{"compound": "trigonal Ba-Ca compound Ba2Ca7", "space_group": "P-31m", "system": "(10-10) surface, 11.9 Å slab", "method": "optB88-vdW", "calculated band gap [eV]": 0.0}
{"compound": "CsBH4", "space_group": "F-43m", "system": "(001) surface, 14.4 Å film", "method": "HISS", "remark": "doubtful: it includes the strain energy of another functional's geometry", "surface energy [J/m²]": 0.1}
{"compound": "Sr4P2ClBr", "space_group": "P2/m", "method": "PET-OMAD-S (machine-learned potential)", "shear modulus (Hill average) [GPa]": 19.62, "Young's modulus (Hill average) [GPa]": 48.59, "Poisson's ratio (Hill average)": 0.238, "longitudinal speed of sound in a polycrystal [km/s]": 3.942, "transverse speed of sound in a polycrystal [km/s]": 2.311, "elastic Debye temperature [K]": 246.0}
{"compound": "monoclinic lutetium scandium aluminum oxide (Lu2ScAlO6)", "space_group": "C2/m", "system": "neutral Lu vacancy (V_{Lu}), 40 atoms/cell", "method": "BEEF-vdW", "calculated widest gap near the Fermi level [eV]": 4.335, "calculated gap between filled and empty levels [eV]": 0.000}
{"compound": "rhombohedral Na2MnTeO6", "space_group": "R3", "system": "Fe substitutional on Mn (Fe_{Mn}), site fraction 1/4", "method": "PBEsol", "substitution energy [eV]": 1.6}
{"compound": "monoclinic Fe-Pd-Ni compound Fe4Pd3Ni", "space_group": "C2/m", "method": "r²SCAN", "volume [Å³ per atom]": 13}
{"compound": "tetragonal hafnium zirconium vanadium nitride (HfZr3VN5)", "space_group": "I4mm", "system": "(110) surface, 6.7 Å slab", "method": "PBEsol+DMFT", "remark": "not the ground state", "largest lasting moment of a d shell in the paramagnet [μB]": 1.592, "largest instantaneous moment of a d shell [μB]": 2.272}
{"compound": "tetragonal barium copper indium selenide (BaCu2InSe4)", "space_group": "I-42m", "method": "MACE-MPA-0 (machine-learned potential)", "shear modulus (Hill average) [GPa]": 13.71, "Young's modulus (Hill average) [GPa]": 37.42, "elastic constant C11 [GPa]": 71.82, "elastic constant C12 [GPa]": 58.32, "elastic constant C13 [GPa]": 32.48, "elastic constant C33 [GPa]": 49.09}
{"compound": "monoclinic Ba-Mg-Au-Zn compound BaMgAu2Zn2", "space_group": "C2/m", "system": "neutral Zn vacancy (V_{Zn}), 24 atoms/cell", "method": "HSE06", "density of states within about 0.4 eV of the Fermi level [states/eV per atom]": 0.377}
{"compound": "trigonal strontium metatantalate", "space_group": "P-31m", "system": "(11-20) surface, 10.6 Å slab", "method": "TM", "ionization energy [eV]": 7.6}
{"compound": "tetragonal Ba-Ag-Zn compound Ba5AgZn4", "space_group": "P4/mmm", "system": "(110) surface, 8.5 Å slab", "method": "r²SCAN", "calculated band gap [eV]": 0.0}
{"compound": "Ag2RuBr6", "space_group": "R-3", "system": "sheet, 2 layers", "method": "PBEsol+DMFT", "calculated band gap [eV]": 0.0}